Calculated properties

GGA-PBEsol predicts that CaMg6Cu6 (C2/m) has a density of states within about 0.4 eV of the Fermi level of 0.417 states/eV per atom.
r2SCAN+rVV10 gives GaB$_3$N$_2$P$_2$ (Cm, no. 8) a lattice constant a of 12.03 Å, a lattice constant b of 2.892 Å and a lattice constant c of 10.13 Å.
BEEF-vdW predicts that MnPd$_6$Al intermetallic (P4/mmm, no. 123) has a density of states within about 0.4 eV of the Fermi level of 0.793 states/eV per atom, a spin polarisation near the Fermi level of 1.62 % and a largest spin moment on one atom of 3.896 μB.
GGA-PBEsol predicts that a (0 1 0) slab of Sn$_2$InPd$_2$RhY$_3$ (Amm2, no. 38) (13.3 Å thick layer) has a work function of 3.45 eV.